According to r2SCAN+rVV10, the (001) surface of CaThSi2 (Pmmn) has a surface energy σ of 0.68 J/m2.

According to r²SCAN, K2BeO2(010) surface (P21/c, #14) has a surface energy σ of 0.28 J/m2.

At the r²SCAN level, Sr2Pd2Tl(011) surface (Immm, #71) shows a surface energy σ of 0.66 J/m2.

According to r2SCAN+rVV10, ZrTeSe(100) surface (C2/m, #12) has a surface energy σ of 0.25 J/m2.